According to PBE, pyrite-type PtP₂ (Pa3̄, cubic) has a formation energy from the elements of -0.72 eV per atom. At the PBE level, PTaO₄ (Cmmm, orthorhombic) shows a formation energy from the elements of -1.83 eV per atom. At the LDA level, Ni₃Co₂Si₁₀ (C2/m, monoclinic) (remark: doubtful: it includes the strain energy of another functional's geometry) shows a formation energy from the elements of -0.54 eV per atom. At the r2SCAN level, TaSiCSn (P3m1) (remark: doubtful: it includes the strain energy of another functional's geometry) shows a formation energy from the elements of 0.56 eV per atom. According to PBE, CdGeNP (P3m1) has a formation energy from the elements of 0.11 eV per atom. At the MACE-MPA-0 (machine-learned potential) level, AlBNP (P-6m2) (remark: doubtful: it includes the strain energy of another functional's geometry) shows a formation energy from the elements of -0.46 eV per atom. At the MACE-MPA-0+D3(BJ) (machine-learned potential) level, NbTaMgO₆ (P4₂nm, tetragonal) shows a formation energy from the elements of -2.94 eV per atom. According to PBE, Si₆C₅ (C2/m, monoclinic) (remark: doubtful: it includes the strain energy of another functional's geometry) has a formation energy from the elements of 0.58 eV per atom. At the PBE level, MoHfGe₂ (Immm, orthorhombic) shows a formation energy from the elements of -0.17 eV per atom. At the PBEsol level, Sn₂PdAu (P3̄m1, trigonal) shows a formation energy from the elements of -0.39 eV per atom. At the PET-OMat-S (machine-learned potential) level, Bi₂In₂Pd₃Co₃ (Pmm2, orthorhombic) shows a formation energy from the elements of 0.07 eV per atom. At the LDA level, ordered PbS₀.₅Se₀.₅ (P4/nmm, tetragonal) (remark: doubtful: it includes the strain energy of another functional's geometry) shows a formation energy from the elements of -0.55 eV per atom. According to PBEsol, InAl2P2Sb (P3m1) has a formation energy from the elements of -0.27 eV per atom. At the LDA level, PbCdO₂ (P4mm, tetragonal) (remark: doubtful: it includes the strain energy of another functional's geometry) shows a formation energy from the elements of -0.97 eV per atom. At the PBEsol level, AlGaO₃ (Pm3̄m, cubic) shows a formation energy from the elements of -1.62 eV per atom. At the PBE level, ordered Sn₀.₅Ge₀.₅O (P4mm, tetragonal) (remark: doubtful: it includes the strain energy of another functional's geometry) shows a formation energy from the elements of -1.08 eV per atom. According to PBEsol, CrHfN₂ (P4/mmm, tetragonal) (remark: doubtful: it includes the strain energy of another functional's geometry) has a formation energy from the elements of -1.24 eV per atom. According to revTPSS, cubic perovskite HfPbO₃ (remark: doubtful: it includes the strain energy of another functional's geometry) has a formation energy from the elements of -2.56 eV per atom. According to PBE, ordered InP₀.₅As₀.₅ (R3m, rhombohedral) has a formation energy from the elements of -0.23 eV per atom. At the LDA level, Ga₆Se₂Te₇ (C2/m, monoclinic) (remark: doubtful: it includes the strain energy of another functional's geometry) shows a formation energy from the elements of -0.24 eV per atom. According to PBE, PtNi3HfSi (P3m1) (remark: doubtful: it includes the strain energy of another functional's geometry) has a formation energy from the elements of -0.41 eV per atom. According to LAK, ordered W₀.₇₅Mo₀.₂₅Si₂ (P2/m, monoclinic) (remark: doubtful: it includes the strain energy of another functional's geometry) has a formation energy from the elements of -0.26 eV per atom. According to PBE, ordered ZnSe₀.₅Te₀.₅ (P3m1, trigonal) has a formation energy from the elements of -0.55 eV per atom. At the PBEsol level, GaB₃SbAs₃ (Ima2, orthorhombic) (ordered Cm structure with 42% unlike-atom pairs) shows a formation energy from the elements of 0.21 eV per atom.